First-principles data

r²SCAN predicts that Al on the Ti site (site 1 of 2) in Ti2VMoC4 (R3m) (1 out of 8) (remark: doubtful: the cells may differ in a second way, such as a distortion that only some of them made, so their differences needn't come from the stated change) has a density of states within about 0.4 eV of the Fermi level of 0.323 states/eV per atom.
PBEsol+D3(BJ) predicts that a neutral Te vacancy defect in ordered GaTe0.5Se0.5 (P-6m2) (32-atom cell, chemical potentials of the pure elements) has a formation energy of 2.22 eV.
HSE gives the (001) surface plane of t-sodium thioantimonate (slab thickness = 10.8 Å) an ionization energy of 6.92 eV.
rVV10 gives a two-dimensional crystal of Hf2Zr3S7Se3 (Cm) (1-layer) an electron affinity of 5.27 eV.
r²SCAN predicts that Si on the Ge site (next to 4 Ge and 4 Hf) in HfAgGe2 (P4/nmm) (1 out of 16) has a lattice constant a of 3.838 Å, a lattice constant c of 9.593 Å, a mean distance from the doped site to its 8 nearest neighbours of 2.766 Å and a change in volume per atom of -0.412 %.
SevenNet-l3i5 (machine-learned potential) predicts that CuGePS (R3m) (remark: without LO-TO splitting) has a highest zone-center phonon of 351 cm⁻¹.
r²SCAN gives Pd3RhNi4As2P2 (I4mm) a longitudinal speed of sound in a polycrystal of 4.743 km/s, a transverse speed of sound in a polycrystal of 1.531 km/s and an elastic Debye temperature of 219.7 K.
r²SCAN+SOC predicts that the (10-10) surface plane of ScAu5 (P-62m) (slab thickness = 17.3 Å) has a work function of 4.72 eV.
LDA predicts that a (10-10) surface slab of La6GaSn2 (thickness t ≈ 7 Å (ordered-cell indices), Sc substitution at the outermost La sites) has a theoretical band gap of 0.00 eV.
r²SCAN predicts that W on the Zr site (15-fold site) in Zr3Pd2Zn7 (C2/m) (1 out of 9) has a density of states within about 0.4 eV of the Fermi level of 0.703 states/eV per atom.
vdW-DF-C09 gives BaSr3Mg2Si4O14 (Cm) (remark: doubtful: it includes the strain energy of another functional's geometry) a formation energy of -3.18 eV per atom.
HSE gives the (101) surface plane of indium antimonide (P42/mnm) (slab thickness = 12.0 Å) a theoretical smallest direct gap of 1.284 eV. As measured, bulk InSb (sphalerite, F-43m) has a band gap of 0.17 eV (300 K, direct).